First-principles data

Compound & Symmetry & System & experiment & Method & Remark & net spin moment [μ_B/atom] \\
\hline
Hf2VS6 & R-3 & at 2 GPa & - & vdW-DF2 & - & 0.1 \\
Mn4Co3Pt & P4/mmm & - & - & r²SCAN & - & 2.1 \\
hexagonal iron selenide (Fe$_3$Se$_4$) & P6$_3$/m, hexagonal & on the lattice of Ti3Se4 & unstrained Fe3Se4 (ordered NiAs type, C2/m): saturation moment per atom = 0.0986 μB & r²SCAN & - & 1.3 \\
tetragonal lithium neptunium oxide (Li$_4$NpO$_5$) & I4/m, tetragonal & - & - & ωB97X & - & 0.1 \\
Pr2O2S & P-3m1 & - & - & r²SCAN+D4 & - & 0.8 \\
tetragonal Mn$_2$IrCo$_2$PdGa$_2$ & P$\bar{4}$m2, tetragonal & at 2 GPa & - & optB86b-vdW & - & 1.1 \\
FeIn3 & P42/mnm & on the lattice of RuIn3 & - & HSE & - & 0.7 \\
rhombohedral calcium nickel manganese oxide (Ca$_3$NiMnO$_6$) & R$\bar{3}$c, rhombohedral & -3.6% biaxial strain in the (11-20) plane & - & r²SCAN & not the ground state & 0.5 \\
Fe3AlN4 & R3m & +2.4% biaxial strain in the (0001) plane & - & DFT-LDA & - & 0.0 \\
CoFe8Ni3 & P2/m & on the lattice of CoFe8Pt3 & - & HSEsol & - & 2.5 \\
monoclinic VPt$_2$S$_3$Se$_3$ & Cm, monoclinic & on the lattice of SnPt2S3Se3 & - & HSE & - & 0.1 \\
cubic barium chromium niobium oxide (Ba$_2$CrNbO$_6$) & Fm$\bar{3}$m, cubic & -1.6% uniaxial strain along [111] & - & r²SCAN+rVV10 & not the ground state & 0.3 \\
tetragonal CoInSn intermetallic & P4mm, tetragonal & at 4 GPa & - & r²SCAN & - & 0.3 \\
B2 MnPd & Pm$\bar{3}$m, cubic & -1.2% biaxial strain in the (001) plane & - & r²SCAN & not the ground state & 2.3 \\
rhombohedral niobium molybdenum fluoride (NbMoF$_6$) & R$\bar{3}$, rhombohedral & on the lattice of VMoF6 & - & r²SCAN & - & 0.1 \\
hexagonal niobium vanadium telluride (Nb$_3$VTe$_8$) & P$\bar{6}$m2, hexagonal & - & - & rVV10 & - & 0.1 \\